Computed values

crystal, space group, case, method, remark, principal value of A(⁶³Cu) closest to zero [MHz], intermediate-magnitude principal value of the ⁶³Cu hyperfine tensor [MHz], ⁶³Cu principal hyperfine coupling constant (largest in magnitude) [MHz], core spin-polarization contribution to A_iso(⁶³Cu) [MHz]
alpha-alumina, "R-3c, rhombohedral", "Cu_Al, charge +1, spin 1/2, about C1 symmetry, nucleus: Cu with 6 O at 1.86 to 1.99 Å, part of the defect and with the most spin", HSE06, "transition-metal guests' couplings missed their lab check; much of the isotropic part may be the PAW potential's error; the orbital term is left out, and may be large", -112, -216, -614, -152